{"formula": "the gas-phase reaction SbH2Cl → SbH + HCl", "xc": "ωB97M-V", "remark": "not checked against measurements; the program warned about an electronic state; the products need a change of spin", "ΔH‡ (298 K), one step [kJ mol⁻¹]": 203.9, "Gibbs activation energy of the one-step reaction at 298 K and 1 bar [kJ mol⁻¹]": 201, "Gibbs activation energy of the one-step reaction at 500 K and 1 bar [kJ mol⁻¹]": 199, "Gibbs activation energy of the one-step reaction at 700 K and 1 bar [kJ mol⁻¹]": 198, "entropy of activation at 298 K and 1 bar (one step) [J/(mol K)]": 9}
{"formula": "Ru(CH3)Cl3 adsorbed on Ru(0001)", "xc": "rev-vdW-DF2", "r_max(Ru–Cl), adsorbate-internal bonds [Å]": 2.56}
{"formula": "CClBr₂ + I⁻ channel of DEA to gaseous CClBr₂I", "xc": "PBE0-D3(BJ)//ωB97X-D3(BJ)", "remark": "not checked against measurements", "thermochemical threshold at 0 K [eV]": -1.42}
{"formula": "ZrO₂ in the tetragonal P42/nmc structure with Co replacing 3.12% of the cations, charge-balanced by vacancies on 1.56% of the O sites", "case": "stress-free, one quasi-random Zr31CoO63 cell", "xc": "r2SCAN+rVV10", "average effective coordination number of Co": 4.4, "average bond length lav of Co [Å]": 2.055, "average effective coordination number of Zr": 6.7, "average bond length lav of Zr [Å]": 2.155, "average effective coordination number of O": 3.4, "average bond length lav of O [Å]": 2.153}
{"formula": "amorphous In-Ga-Zn oxide (In:Ga:Zn = 4:1:1)", "case": "In atom (bonded to 6 O; 2.66 Å from the defect) at interstitial H (charge +1; as a hydroxyl; nearest metals In at 2.7 Å, In at 2.7 Å, In at 2.8 Å, In at 3.0 Å and In at 3.1 Å)", "xc": "HSE06 on r2SCAN geometries", "remark": "such values missed their lab check, which had only other elements; a learned potential made the glass; the structure isn't a minimum in HSE06; includes a lasting rearrangement of the glass", "¹¹⁵In quadrupolar coupling constant C_Q [MHz]": 152}
{"formula": "C₂H₄* → CH₂CH* + H* on Ir(111) precovered with 7.8 CH/nm²", "case": "1.03 nm² cell", "xc": "RPBE//rev-vdW-DF2", "remark": "not checked against measurements", "reaction energy for separately adsorbed reactants and products [eV]": 0.05}
{"formula": "amorphous Al₂O₃ surface with an OH density of 7.2 nm⁻²", "case": "tetrakis(dimethylamido)molybdenum adsorbed on a full inhibitor layer of acetylacetone (enol) (bound by Hacac + OH* → C5H7O2* + H2O; 3.6 per nm²), less one molecule per cell,, 1.11 nm² cell, gas at 10 Pa", "xc": "transition-state theory on HSE06-D3(BJ)//r2SCAN+rVV10", "remark": "not checked against measurements; one patch of a glass that a learned potential made; the slab has a lower form; with estimated vibrations", "log10 of the equilibrium site occupancy (fraction of sites) by the intact molecule at 250 °C, neglecting reactions": -8.0}
{"formula": "reaction Ti(N(CH3)2)4* → Ti(CH3NCH2)(N(CH3)2)3* + H* on Si-terminated C54-TiSi2(111)", "xc": "RPBE//rev-vdW-DF2", "remark": "this method puts whole depositions too far uphill", "reaction energy for separately adsorbed reactants and products [eV]": 0.47}
{"formula": "an O vacancy with added 2 H near the interface of amorphous HfO2 on amorphous In2O3", "case": "6.5 Å into the amorphous In2O3 from interface 1", "xc": "HSE06", "remark": "one site in one model; shallow levels aren't counted; the passivant doesn't stay bonded at the defect; a nearby site is lower; a lower state of another sort isn't counted; includes a wider rearrangement of the stack", "equilibrium charge state over the entire bandgap of amorphous In₂O₃ [e]": 4}
{"formula": "Si(100)-(2×1), with one OH and one H on each dimer, and every OH on the same side of the row", "case": "reaction aniline → NHPh* + H* (by N-H scission, opening one of the surface's Si-Si bonds), 1.18 nm² cell", "xc": "ωB97M-V//r2SCAN+rVV10", "remark": "r2SCAN+rVV10 missed its lab check on barriers; the saddle covers only part of the step", "activation barrier from the adsorbed state [eV]": 1.17, "transition-state energy referenced to the reactants at infinite separation [eV]": 0.40}
{"formula": "amorphous Si3N4 with 4.3 NH2 and 4.3 NH per nm²", "case": "reaction [C5H7O2]* + Ru(EtCp)2 → EtCp* + [C5H7O2]Ru(EtCp) (Ru(EtCp)2 = bis(ethylcyclopentadienyl)ruthenium) at a full inhibitor layer of acetylacetone (enol) (bound by Hacac + NH2* → C5H7O2* + NH3; 3.4 per nm²), less one molecule per cell,, 1.16 nm² cell, gas at 10 Pa", "xc": "transition-state theory on rev-vdW-DF2//r2SCAN+rVV10", "remark": "not checked against measurements; from a constrained structure, not a true saddle; its edge-sharing tetrahedra may be unusually reactive; one patch of a glass that a learned potential made; the final products' energy is unknown; the slab has a lower form; with estimated vibrations", "log10 of net reaction events per site per second at 150 °C, disregarding competing reactions": -69.6, "log10 of net reaction events per site per second at 250 °C, disregarding competing reactions": -56.5, "log10 of net reaction events per site per second at 350 °C, disregarding competing reactions": -47.7}
{"formula": "Ca-Hf co-doped wurtzite AlN with 25% Ca and 25% Hf on the cation sites", "case": "stress-free, one quasi-random Al24Ca12Hf12N48 cell", "xc": "LDA", "remark": "the same calculation in r2SCAN+rVV10 missed its lab check", "electromechanical coupling coefficient k_t² [%]": 33.1}
{"formula": "HBr-dosed m-ZrO₂(1̄11), initially clean, at an uptake of 1.5 HBr nm⁻²", "case": "removal of one surface atom as H2O(g), 1.33 nm² cell", "xc": "RPBE//r2SCAN+rVV10", "remark": "not checked against measurements; an upper bound", "energy of removal at the most favourable site found, using surface ligands where any are needed [eV]": 1.74}
{"formula": "β-Ga2O3", "sg": "C2/m", "case": "Nb on Ga's site, on the 4i site with 6 O neighbours at a mean 2.00 Å", "xc": "HSE06", "remark": "a lower state may be missing; less sure for a partly filled d or f shell; the host's gap may be too narrow", "ε(+/2+) − Ev [eV]": 3.03, "Ec − ε(+/2+) [eV]": 1.20}
{"formula": "hydrogenated amorphous Si network (H₁₂Si₁₀₈) in which 10% of the atoms are H", "case": "one Ne atom, at one cell's bottleneck, in a ring of 9 Si atoms, centred 2.25 Å from the nearest atom of the undisturbed glass, closest contact Ne to Si 2.47 Å", "xc": "PBE0-D3(BJ) on r2SCAN+rVV10 geometries", "remark": "not checked against measurements; a learned potential made the glass", "percolation barrier for permeation through the glass, measured from the free gas [eV]": 2.70, "migration barrier from the lowest-energy site to the highest saddle point on the most favorable path through the glass [eV]": 2.69}
{"formula": "reaction TiCpCl3* + Al(CH3)3* → Al(CH3)3Cl* + TiCpCl2* on Al-terminated Al3Ti(110)", "xc": "harmonic transition-state theory on RPBE//rev-vdW-DF2", "remark": "only an estimate, as no saddle converged", "log10(kf/s⁻¹) at 200 °C, per site at unit coverages": 2.0, "log10(kf/s⁻¹) at 300 °C, per site at unit coverages": 3.9, "log10(kf/s⁻¹) at 400 °C, per site at unit coverages": 5.2, "log10 of the reverse rate constant in s⁻¹ at 300 °C, per site at unit coverages": 0.6}
{"formula": "gas-phase reaction Ru(chd)(CO)2 + SiH3NHSiH3 → RuH(N(SiH3)2)(chd)(CO)2", "case": "second reactant: a molecular model of an imide bridge; surface modeled: silicon nitride; chd: 1,3-cyclohexadiene", "xc": "transition-state theory with Eckart tunneling on r2SCAN-D4//ωB97X-D3(BJ)", "remark": "not checked against measurements; part of the path wasn't followed, so the barrier may be higher", "log10 rate constant (cm3 molecule-1 s-1, 100 °C, high-P limit)": -24.4, "log10 rate constant (cm3 molecule-1 s-1, 200 °C, high-P limit)": -22.7, "log10 rate constant (cm3 molecule-1 s-1, 300 °C, high-P limit)": -21.6, "log10 rate constant (cm3 molecule-1 s-1, 400 °C, high-P limit)": -20.7}
{"formula": "NH2 adsorbed on α-cristobalite SiO2(101) with 4.9 Si-CH3 per nm²", "case": "coverage 0.61 per nm², intact", "xc": "r2SCAN+rVV10", "q_ads (Bader, net) [e]": -0.01, "E_vac(after adsorption) − E_vac(before adsorption) [eV]": 0.31, "size of the Hirshfeld-partitioned spin moment on the adsorbed species [Bohr magnetons]": 0.94}
{"formula": "one bismuth atom on an unsupported hexagonal BN monolayer with a 21.8° tilt boundary of five- and seven-membered rings, with B-B bonds", "case": "at the transition state for passing through", "xc": "r2SCAN+rVV10", "distortion energy of the sheet [eV]": 11.36}
{"formula": "amorphous Ta2O5 with 4.7 OH per nm²", "case": "reaction O-H* + Ru(EtCp)(dmpd) → O-Ru(EtCp)* + Hdmpd (Ru(EtCp)(dmpd) = (2,4-dimethylpentadienyl)(ethylcyclopentadienyl)ruthenium), 1.27 nm² cell, gas at 10 Pa", "xc": "transition-state theory on r2SCAN+rVV10", "remark": "not checked against measurements; one patch of a glass that a learned potential made; the slab has a lower form; with estimated vibrations", "−kB d ln k_des/d(1/T) of the gaseous product at 250 °C [eV]": 1.89, "log10 of the product desorption prefactor in s⁻¹ (250 °C)": 19.6, "log10 k_des (k_des in s⁻¹) for the gaseous product at 250 °C": 1.4}
{"formula": "gas-phase ligand exchange Ir(MeCp)(chd) + AlCl3 → Ir(chd)Cl + Al(MeCp)Cl2", "case": "chd: 1,3-cyclohexadiene", "xc": "ωB97M-V//ωB97X-D3(BJ)", "remark": "not checked against measurements", "298 K enthalpy of the transition structure for elementary step 1 of 2 on the singlet PES relative to infinitely separated reactants [kJ mol⁻¹]": 15.5}
{"formula": "acetylacetone (enol) adsorbed on bare rutile SnO2(110)", "case": "coverage 0.78 per nm², intact", "xc": "r2SCAN+rVV10", "remark": "at best metastable, as a reacted form is lower in r2SCAN+rVV10", "minimum O-Sn distance between adsorbate O and surface Sn [Å]": 2.19, "maximum adsorption-induced C–O bond length change [Å]": 0.037, "maximum adsorption-induced O–H bond length change [Å]": -0.025, "largest change in d(C–C) from the free to the adsorbed molecule [Å]": -0.019}
{"formula": "hexagonal Li-Cu-Sn compound LiCu₂Sn", "sg": "P6₃/mmc", "case": "r2SCAN structure", "xc": "r2SCAN + spin-orbit coupling", "a-axis ρ₀λ figure of merit in the constant-mean-free-path approximation [×10⁻¹⁶ Ω m²]": 14.0, "c-axis ρ₀λ figure of merit in the constant-mean-free-path approximation [×10⁻¹⁶ Ω m²]": 12.5, "resistivity times electron mean free path (same λ for all states, from the directional mean of the conductivity) [×10⁻¹⁶ Ω m²]": 13.5}
{"formula": "gaseous RuO2H2", "case": "name: dihydridodioxoruthenium", "xc": "binary-encounter-Bethe (BEB) theory on Hartree-Fock orbitals with an ωB97M-V threshold", "remark": "not checked against measurements; its ionization threshold is unsure; Hartree-Fock's electronic state may differ from DFT's", "maximum total EI cross section [Å²]": 7.32, "E(σ_max) for electron-impact ionization [eV]": 94}